tetragonal Ti2C in I41/amd, #141, N atom occupying a C lattice site, substituted fraction x = 1/8 | PBEsol | lattice constant a: 6.028 Å | c-axis lattice parameter: 8.535 Å | mean distance between the dopant and its 6 nearest neighbours: 2.065 Å | lattice volume change on a per-atom basis: -0.664 %